TaNbMoRh in F-43m, cubic, neutral Mo_Ta center, simulation box of 32 atoms / OFR2 / mean density of states in a window of roughly ±0.4 eV centred on E_F: 0.871 states/eV per atom
Ti2Sn in P63/mmc, Lu substituting for Ti (11-fold site), 8.33% Lu / HSE12s (remark: doubtful: the average over energy may be far from the value at the Fermi level itself, and can even change the other way) / mean density of states in a window of roughly ±0.4 eV centred on E_F: 0.520 states/eV per atom
Mn2B in I4/mcm, tetragonal, Fe_Mn center, 1 out of 16 / DFT (PBEsol) / mean density of states in a window of roughly ±0.4 eV centred on E_F: 0.986 states/eV per atom / spin polarisation of the electronic states near the Fermi level: 1.30 % / net spin magnetic moment per cell: 0.100 Bohr magnetons
Bi2O2Te in I4/mmm, tetragonal, Y_Bi center, 1 out of 10 / r2SCAN meta-GGA / mean density of states in a window of roughly ±0.4 eV centred on E_F: 0.023 states/eV per atom
ordered Ta5Ge2.5Si0.5 in F222, orthorhombic, vanadium dopant on a tantalum site (4-fold site), 1 out of 20 / r²SCAN+D3(BJ) / mean density of states in a window of roughly ±0.4 eV centred on E_F: 0.371 states/eV per atom
Au2Ag7 in P-62m, hexagonal, Pt_Ag center (11-fold site), 1 out of 21 / DFT (PBEsol) / mean density of states in a window of roughly ±0.4 eV centred on E_F: 0.294 states/eV per atom
NbV2Sn2S10 in P-3m1 / r²SCAN+D3(BJ) / mean density of states in a window of roughly ±0.4 eV centred on E_F: 0.399 states/eV per atom / spin polarisation of the electronic states near the Fermi level: 67.63 % / maximum spin magnetic moment on a single atom: 1.266 Bohr magnetons
La2FeZnO6 in R-3, neutral O vacancy, 40-atom cell / WC (remark: doubtful: the result may owe much to the strain of another method's geometry) / mean density of states in a window of roughly ±0.4 eV centred on E_F: 0.335 states/eV per atom / spin polarisation of the electronic states near the Fermi level: -43.97 % / net spin magnetic moment per cell: 17.62 Bohr magnetons / maximum spin magnetic moment on a single atom: 3.726 Bohr magnetons
HfAuIn in P-6m2, hexagonal, Al_In center, 1 out of 12 / r2SCAN meta-GGA (remark: doubtful) / mean density of states in a window of roughly ±0.4 eV centred on E_F: 0.446 states/eV per atom
Sr2Ni4GeSi in P-3m1, trigonal, neutral V_Ni center (next to 3 Ni and 3 Si), simulation box of 32 atoms / DFT (PBEsol) / mean density of states in a window of roughly ±0.4 eV centred on E_F: 0.604 states/eV per atom
Ru4SeCl9Br2 in Pmm2, orthorhombic, dopants on mutually distant sites / r²SCAN+D3(BJ)-ATM / mean density of states in a window of roughly ±0.4 eV centred on E_F: 0.620 states/eV per atom
A15 Mo3Ge in Pm-3n, cubic, Fe_Mo center, 1 out of 24 / DFT (PBEsol) / mean density of states in a window of roughly ±0.4 eV centred on E_F: 0.548 states/eV per atom / spin polarisation of the electronic states near the Fermi level: 3.02 % / net spin magnetic moment per cell: 1.979 Bohr magnetons / maximum spin magnetic moment on a single atom: 1.794 Bohr magnetons
Ag5InSn in P4/mmm, tetragonal, Ge_Sn center, 1 out of 4 / r2SCAN meta-GGA (remark: doubtful) / mean density of states in a window of roughly ±0.4 eV centred on E_F: 0.347 states/eV per atom
Ti6PtSn in Pm-3, cubic / PBEsol+SOC / mean density of states in a window of roughly ±0.4 eV centred on E_F: 1.206 states/eV per atom
CoCu7 in P2/m, Au substituting for Cu (site 4 of 5), 1 in 28 / DFT (PBEsol) / mean density of states in a window of roughly ±0.4 eV centred on E_F: 0.560 states/eV per atom / spin polarisation of the electronic states near the Fermi level: -41.24 % / net spin magnetic moment per cell: 5.304 Bohr magnetons / maximum spin magnetic moment on a single atom: 1.380 Bohr magnetons
HfSnPt2Se8 in P-1, triclinic / HISS / mean density of states in a window of roughly ±0.4 eV centred on E_F: 0.098 states/eV per atom
Cr2GaC MAX phase, Re_Ga center, 1 out of 8 / DFT (PBEsol) / mean density of states in a window of roughly ±0.4 eV centred on E_F: 0.899 states/eV per atom / spin polarisation of the electronic states near the Fermi level: 0.40 % / net spin magnetic moment per cell: 0.207 Bohr magnetons / maximum spin magnetic moment on a single atom: 0.450 Bohr magnetons
NbMo2SSe5, neutral V_Se center (site 1 of 5) in a sheet, simulation box of 27 atoms / rev-vdW-DF2 / mean density of states in a window of roughly ±0.4 eV centred on E_F: 0.364 states/eV per atom
YSc3Ge8 in C222, orthorhombic / r2SCAN meta-GGA / mean density of states in a window of roughly ±0.4 eV centred on E_F: 0.385 states/eV per atom
Zr3PdPtNiAl3 in P-6, hexagonal / DFT-LDA / mean density of states in a window of roughly ±0.4 eV centred on E_F: 0.509 states/eV per atom
A15 V3Pd, As_Pd center, doped with 25% arsenic / DFT-LDA / mean density of states in a window of roughly ±0.4 eV centred on E_F: 1.067 states/eV per atom
VPd3 in Pm-3m, cubic, Al_Pd center, 1 out of 24 / HSE06 hybrid DFT / mean density of states in a window of roughly ±0.4 eV centred on E_F: 0.275 states/eV per atom / spin polarisation of the electronic states near the Fermi level: 23.52 % / net spin magnetic moment per cell: 15.37 Bohr magnetons / maximum spin magnetic moment on a single atom: 2.000 Bohr magnetons
Ba2ZnGa4Ge3 in P-4m2, tetragonal / MS-PBEl / mean density of states in a window of roughly ±0.4 eV centred on E_F: 0.301 states/eV per atom
ordered Ta0.75Nb0.25W in Pmmm, orthorhombic, Cr_Nb center, 1 out of 4 / r2SCAN meta-GGA / mean density of states in a window of roughly ±0.4 eV centred on E_F: 0.693 states/eV per atom